crystal  space group  theory  remark  E_form [eV/atom]
In₂B₂P₃Sb  R3m, No. 160  PET-MAD-S 1.6 (machine-learned potential)  -  0.0
Ge₂Sn₅Si  Cmm2, No. 35  MACE-MPA-0 (machine-learned potential)  -  0.2
Mg₂SnZnO₄  Pmm2, No. 25  HSE06  doubtful: it includes the strain energy of another functional's geometry  -1.8
Sc₂Pd₄ZnGa  P4/mmm, No. 123  r2SCAN  -  -0.9
Pt₃TeS₃Se₂  Cm, No. 8  r²SCAN+D3(BJ)  -  -0.4
HfMn3P2  I4mm  MACE-MPA-0 (machine-learned potential)  -  -0.7
YScAl2N4  P4mm  HSE06  -  -1.4
Cd₆BeS₇  R3m, No. 160  PBEsol  -  -0.6
ZnPbSSe  P-6m2  LDA  -  -0.5
La₂AgZn₃  Cm, No. 8  r2SCAN  -  -0.4
HfTa3CN3  Pm-3m  PBEsol  -  -1.2
SrCaAu2  Amm2  LDA  -  -0.7